Calculated properties

free-standing (-111) slab of monoclinic (P21/c) HfO2 with 4 cation layers, nothing adsorbed on either face / HSE06 on r2SCAN+rVV10 geometries (remark: this method missed its lab check; the k-mesh can miss a band edge) / ionisation energy (from the bulk band edge, mean of both faces) 7.97 eV
a free-standing (100) film of 7 cation layers cut from monoclinic (P21/c) ZrO2, bare / one-shot HSE06 on r2SCAN+rVV10 orbitals and geometries (remark: not checked against measurements; the k-mesh can miss a band edge) / ionisation energy (face with the higher vacuum level) 8.22 eV / ionisation energy (face with the lower vacuum level) 7.94 eV / electron affinity (face with the higher vacuum level) 3.13 eV / electron affinity (face with the lower vacuum level) 2.85 eV / calculated band gap (counting any surface states) 5.09 eV
a free-standing (111) film of 5 cation layers cut from polar orthorhombic (Pca21) Hf0.5Zr0.5O2, polar axis c, Hf and Zr in alternate planes, at +1.5% biaxial strain, bare / r2SCAN+rVV10 (remark: the same calculation in HSE06 missed its lab check; the k-mesh can miss a band edge) / ionisation energy (from the bulk band edge, polarization's positive face) 6.64 eV / ionisation energy (from the bulk band edge, polarization's negative face) 7.92 eV